[PBEsol on HSE06 geometries] carbon (Fd-3m, no. 227), substitutional Na dopant, -1 charge state, total spin 1, close to C2v (remark: such values missed their lab check; not a gapped ground state in this method; not corrected for spin contamination; D's sign means little): axial ZFS DSS from the spin-spin interaction alone = -888 MHz, magnitude of the spin-spin contribution to the fine-structure parameter E = 269 MHz